Computed values

| Crystal | System | Method | Remark | Lower limit of log10 of the uptake rate on Cu(111) over that on H-terminated SiC at 250 °C | Lower limit of log10 of the uptake rate on Cu(111) over that on H-terminated SiC at 350 °C | Upper limit of log10 of the uptake rate on Cu(111) over that on H-terminated SiC at 250 °C | Upper limit of log10 of the uptake rate on Cu(111) over that on H-terminated SiC at 350 °C |
|---|---|---|---|---|---|---|---|
| bare Cu(111) versus 4H-SiC(0001), with one H on each top Si atom | initial uptake of tetrakis(tert-butoxo)hafnium with no inhibitor, precursor pressure of 10 Pa | transition-state theory on optB88-vdW//r2SCAN+rVV10 (no better than guessing on published processes) | r2SCAN+rVV10 missed its lab check on sticking probabilities; first steps on ideal surfaces, not a film's selectivity; the limits are for a further step that takes 1 s or no time; this approach missed its lab check on selectivity; uptake on H-terminated SiC is rough | 18.5 | 14.0 | 21.5 | 18.4 |